Computed values

FeCrO4 in I41md; a test of r2SCAN+U's magnetic order (no splitting calculated); average altermagnetic spin splitting (HSE06): 0.000 eV
zirconium nitride fluoride (ZrNF) in F-43m; HSE06; computed band gap E_g: 4.62 eV
Ca4HfAs4 in C2/m; r2SCAN; density: 4.59 g cm⁻³; E_coh per atom: 4.21 eV/atom; total DOS at the Fermi energy: 0.018 per eV per atom
anosovite-type tantalum(V) nitride; HSE06; computed E_g (direct): 2.49 eV; density: 10.00 g cm⁻³; energy relative to competing phases: -94 meV atom⁻¹; vs measured: density 9.85 g/cm³